Computed values

r2SCAN+rVV10 predicts that diindium selenide (In₂Se) (P-3m1) has a plasma frequency of 5.08 eV, a rms Fermi velocity of 9.58 ×10⁵ m/s, a resistivity times mean free path of 19.0 ×10⁻¹⁶ Ω m², a lowest plasma frequency of 4.78 eV, a highest plasma frequency of 5.65 eV and a resistivity times mean free path along best axis of 15.3 ×10⁻¹⁶ Ω m².
r2SCAN predicts that HfZrC (P3m1) has a plasma frequency of 3.64 eV, a rms Fermi velocity of 4.08 ×10⁵ m/s, a resistivity times mean free path of 15.8 ×10⁻¹⁶ Ω m², a lowest plasma frequency of 2.49 eV, a highest plasma frequency of 4.10 eV and a resistivity times mean free path along best axis of 12.8 ×10⁻¹⁶ Ω m².
r2SCAN gives HfVN (P4/nmm) a plasma frequency of 4.73 eV, a rms Fermi velocity of 5.83 ×10⁵ m/s, a resistivity times mean free path of 13.4 ×10⁻¹⁶ Ω m², a lowest plasma frequency of 4.61 eV, a highest plasma frequency of 4.95 eV and a resistivity times mean free path along best axis of 12.5 ×10⁻¹⁶ Ω m².
r2SCAN gives Ti4SnS8 (R-3m) a plasma frequency of 2.00 eV, a rms Fermi velocity of 2.66 ×10⁵ m/s, a resistivity times mean free path of 35.1 ×10⁻¹⁶ Ω m², a lowest plasma frequency of 0.82 eV, a highest plasma frequency of 2.38 eV and a resistivity times mean free path along best axis of 24.9 ×10⁻¹⁶ Ω m².
r2SCAN gives AlNi₃Si (C2/m) a plasma frequency of 4.54 eV, a rms Fermi velocity of 4.56 ×10⁵ m/s, a resistivity times mean free path of 11.6 ×10⁻¹⁶ Ω m², a lowest plasma frequency of 3.92 eV, a highest plasma frequency of 5.14 eV and a resistivity times mean free path along best axis of 9.35 ×10⁻¹⁶ Ω m².
r2SCAN predicts that ordered Zr₀.₅Ti₂.₅Mn₂ (P4/mmm) has a plasma frequency of 3.96 eV, a rms Fermi velocity of 3.05 ×10⁵ m/s, a resistivity times mean free path of 10.3 ×10⁻¹⁶ Ω m², a lowest plasma frequency of 2.44 eV, a highest plasma frequency of 4.53 eV and a resistivity times mean free path along best axis of 7.85 ×10⁻¹⁶ Ω m².
r2SCAN predicts that AlNi₂Sc₂ (C2/c) has a plasma frequency of 3.28 eV, a rms Fermi velocity of 3.12 ×10⁵ m/s, a resistivity times mean free path of 15.3 ×10⁻¹⁶ Ω m², a lowest plasma frequency of 2.47 eV, a highest plasma frequency of 4.03 eV and a resistivity times mean free path along best axis of 10.4 ×10⁻¹⁶ Ω m².
r2SCAN+rVV10 predicts that CoNSe (C2/m) has a plasma frequency of 1.10 eV, a rms Fermi velocity of 1.38 ×10⁵ m/s, a resistivity times mean free path of 62.1 ×10⁻¹⁶ Ω m², a lowest plasma frequency of 0.10 eV, a highest plasma frequency of 1.70 eV and a resistivity times mean free path along best axis of 28.3 ×10⁻¹⁶ Ω m².
r2SCAN predicts that Zr2FeCu (P4/mmm) has a plasma frequency of 4.10 eV, a rms Fermi velocity of 3.69 ×10⁵ m/s, a resistivity times mean free path of 11.4 ×10⁻¹⁶ Ω m², a lowest plasma frequency of 3.19 eV, a highest plasma frequency of 4.49 eV and a resistivity times mean free path along best axis of 9.58 ×10⁻¹⁶ Ω m².
r2SCAN predicts that PuAgCd (P-6m2) has a plasma frequency of 3.15 eV, a rms Fermi velocity of 2.84 ×10⁵ m/s, a resistivity times mean free path of 16.5 ×10⁻¹⁶ Ω m², a lowest plasma frequency of 2.68 eV, a highest plasma frequency of 3.92 eV and a resistivity times mean free path along best axis of 10.5 ×10⁻¹⁶ Ω m².
r2SCAN predicts that cubic Laves phase lanthanum dialuminide (Fd-3m) has a plasma frequency of 3.84 eV, a rms Fermi velocity of 4.54 ×10⁵ m/s and a resistivity times mean free path of 16.0 ×10⁻¹⁶ Ω m².
r2SCAN+U gives Ti₄Am₃YO₁₂ (P1) a plasma frequency of 0.19 eV, a rms Fermi velocity of 0.74 ×10⁵ m/s, a lowest plasma frequency of 0.15 eV, a highest plasma frequency of 0.24 eV, a resistivity times mean free path along best axis of 778 ×10⁻¹⁶ Ω m² and a spin polarisation of current of 83 %.